DFT results

According to DD-PBE0, oxygen interstitial (O_i) in a-In-Ga-Zn-O with In:Ga:Zn = 5:1:6 (remark: a learned potential made the glass; not checked against measurements; it may sooner change its charge at most sites; a lower hop is often missed) has a standard deviation over sites of the lowest single-hop barrier (charge 0, the O-O bond passes to another pair of O) of 0.34 eV.
According to r2SCAN meta-GGA, InAs (F-43m) (constant hydrostatic P = 8 GPa, tension ∥ [111], other σij relaxed, σ and ε referenced to the state under P alone) has a strain enthalpy at 15% tensile strain of 183.0 meV per atom, a strain enthalpy at 17.5% tensile strain of 243.9 meV per atom, a strain enthalpy at 20% tensile strain of 309.6 meV per atom, a strain enthalpy at 22.5% tensile strain of 377.7 meV per atom, a strain enthalpy at 25% tensile strain of 445.9 meV per atom and a strain enthalpy at 27.5% tensile strain of 512.6 meV per atom.
At the r2SCAN+rVV10 with HSE06 band edges + a polaron self-interaction correction level, Cu at the Bi position in rhombohedral Bi2Se3 (R-3m) (remark: spin-orbit coupling matters here, and is left out; less sure for a partly filled d or f shell; this method missed its lab check) shows a trap level Et − Ev (1-/2-) of 0.15 eV and a trap depth Ec − Et (1-/2-) of 0.66 eV.
At the rev-vdW-DF2 level, a layer of F adatoms on Cu(100) (5.1 × 10¹⁴ F atoms/cm²) (remark: this method missed its lab check on pure metals) shows an average binding energy per F with μ_F = E(HF, g) − ½ E(H2, g), negative if exothermic of -0.35 eV.